First-principles data

GaAl3Te4 [R-3m]
functional: HSE06+D3
enthalpy of formation: -0.39 eV per atom

Rb5SnO3 [C2/m]
functional: r2SCAN+rVV10
enthalpy of formation: -1.30 eV per atom